We ran PBEsol on randomly placed Nb atoms on Al sites in Al3Nb in I4/mmm (D022 structure, 3.1 per 100 lattice sites, or 4% of the Al sites) and found that its typical nearest-neighbour Nb–Nb separation is 3.78 angstrom, its typical distance d(Nb–Al) to the closest Al atom is 2.71 angstrom and its typical nearest-neighbour Al–Al separation is 2.71 angstrom.

We ran PBEsol on randomly placed Nb vacancies in NbSi2 in P6222 (3.2 per 100 lattice sites, or 10% of the Nb sites) and found that its typical nearest-neighbour Nb–Nb separation is 3.21 angstrom, its typical distance d(Nb–Si) to the closest Si atom is 2.60 angstrom and its typical nearest-neighbour Si–Si separation is 2.55 angstrom.